Calculated properties

Within HSE06, Sc3InN2 (P63/mmc) is found to have a mass per unit volume of 5.10 g/cc and a formation energy with respect to competing phases of 1 meV/atom.
Within rev-vdW-DF2, chalcopyrite CaGeN2 is found to have a mass per unit volume of 4.43 g/cc and a formation energy with respect to competing phases of -131 meV/atom.
Within r2SCAN+rVV10, Tm3InN (Pm-3m) is found to have a mass per unit volume of 10.28 g/cc, a formation energy with respect to competing phases of -90 meV/atom and a N(EF) of 0.36 per eV per atom.
LiY2Ti2O5S2 (Immm) was studied in r2SCAN, where its mass per unit volume equals 4.21 g/cc, its formation energy with respect to competing phases equals 46 meV/atom, its atomization energy per atom equals 6.29 eV/atom and its N(EF) equals 0.15 per eV per atom.
Within r2SCAN, Ta4Nb4W (I4/mmm) is found to have a mass per unit volume of 13.30 g/cc, a formation energy with respect to competing phases of 3 meV/atom, an atomization energy per atom of 7.31 eV/atom and a N(EF) of 1.13 per eV per atom.
La4Ge2As (I-42d) was studied in r2SCAN, where its mass per unit volume equals 6.33 g/cc, its formation energy with respect to competing phases equals 12 meV/atom, its atomization energy per atom equals 4.93 eV/atom and its N(EF) equals 1.07 per eV per atom.
Within r2SCAN, MgPt5Si (P4/mmm) is found to have a mass per unit volume of 15.88 g/cc, a formation energy with respect to competing phases of 11 meV/atom, an atomization energy per atom of 5.65 eV/atom and a N(EF) of 0.60 per eV per atom.
Zn2AsN3 (Cmc21) was studied in r2SCAN, where its mass per unit volume equals 5.97 g/cc, its formation energy with respect to competing phases equals 3 meV/atom and its atomization energy per atom equals 3.46 eV/atom.
La3Cu2Sn3 (Cmcm) was studied in r2SCAN, where its mass per unit volume equals 7.18 g/cc, its formation energy with respect to competing phases equals 49 meV/atom, its atomization energy per atom equals 4.35 eV/atom and its N(EF) equals 0.48 per eV per atom.
Ga4As3P (P-43m) was studied in r2SCAN, where its mass per unit volume equals 5.03 g/cc, its formation energy with respect to competing phases equals 5 meV/atom and its atomization energy per atom equals 3.39 eV/atom.
LaTe3 (Cmcm) was studied in optB86b-vdW, where its mass per unit volume equals 6.76 g/cc, its formation energy with respect to competing phases equals -11 meV/atom and its N(EF) equals 0.24 per eV per atom. Measurements on it find a density of 6.88 g/cm³ (orthorhombic (pseudotetragonal)).
Gd2H4S (R-3m) was studied in r2SCAN+rVV10, where its mass per unit volume equals 6.81 g/cc, its formation energy with respect to competing phases equals -24 meV/atom and its atomization energy per atom equals 4.19 eV/atom.
Hg2ZnS3 (Cmc21) was studied in r2SCAN, where its mass per unit volume equals 6.60 g/cc, its formation energy with respect to competing phases equals 28 meV/atom and its atomization energy per atom equals 2.32 eV/atom.
hafnium silicon telluride (HfSiTe) (P4/nmm) was studied in vdW-DF-cx, where its mass per unit volume equals 8.72 g/cc, its formation energy with respect to competing phases equals -37 meV/atom and its N(EF) equals 0.19 per eV per atom. In experiments on it, the density is 8.47 g/cm³ (calculated from lattice parameters).
Mg2C3 (C2/m) was studied in r2SCAN, where its mass per unit volume equals 2.59 g/cc, its formation energy with respect to competing phases equals 112 meV/atom and its atomization energy per atom equals 5.14 eV/atom. Experimentally, it has a density of 2.58 g/cm³ (β, monoclinic).
Within PBEsol, Er2Rh3Si (R-3m) is found to have a mass per unit volume of 11.26 g/cc, a formation energy with respect to competing phases of -9 meV/atom and a N(EF) of 0.53 per eV per atom.
Cs4BaV6O18 (R3c) was studied in r2SCAN+U, where its mass per unit volume equals 3.73 g/cc and its formation energy with respect to competing phases equals -1 meV/atom.
BaGa2As2 (P21/c) was studied in r2SCAN+rVV10, where its mass per unit volume equals 5.56 g/cc, its formation energy with respect to competing phases equals -30 meV/atom and its atomization energy per atom equals 3.70 eV/atom. Experiment gives BaGa2As2 (phase not stated) a density of 5.53 g/cm³ (200 K, calculated from X-ray cell).
Sr2Nb5O9 (P4/mmm) was studied in BEEF-vdW, where its mass per unit volume equals 6.11 g/cc, its formation energy with respect to competing phases equals 11 meV/atom and its N(EF) equals 0.17 per eV per atom.
Within r2SCAN, Zr3Ni4As4 (Pm) is found to have a mass per unit volume of 7.56 g/cc, a formation energy with respect to competing phases of 40 meV/atom, an atomization energy per atom of 5.14 eV/atom and a N(EF) of 0.20 per eV per atom.
Within r2SCAN+rVV10, Mn3Pd7 (C2/m) is found to have a mass per unit volume of 10.32 g/cc, a formation energy with respect to competing phases of 8 meV/atom, an atomization energy per atom of 4.56 eV/atom and a N(EF) of 0.52 per eV per atom.
Within r2SCAN, BaMg4Pb2 (P42/mnm) (spin-restricted) is found to have a mass per unit volume of 5.40 g/cc, an atomization energy per atom of 2.42 eV/atom and a N(EF) of 0.407 per eV per atom.
Within r2SCAN, CaSn(AsO4)2 (C2/c) is found to have a mass per unit volume of 4.46 g/cc, a formation energy with respect to competing phases of 43 meV/atom and an atomization energy per atom of 4.66 eV/atom.
Ag3Sn (I4/mmm) was studied in r2SCAN, where its mass per unit volume equals 9.71 g/cc, its formation energy with respect to competing phases equals 43 meV/atom, its atomization energy per atom equals 2.91 eV/atom and its N(EF) equals 0.30 per eV per atom. When Ag3Sn (Pmmn) is measured, the density is 9.83 g/cm³ (aged filings).